DFT results

[GGA-PBEsol] A-type La2O3, under an applied pressure of 6 GPa: VRH shear modulus G = 53.05 GPa, E_VRH = 142.1 GPa, elastic tensor component C11 = 252.3 GPa, elastic tensor component C12 = 157.6 GPa, elastic tensor component C13 = 110.8 GPa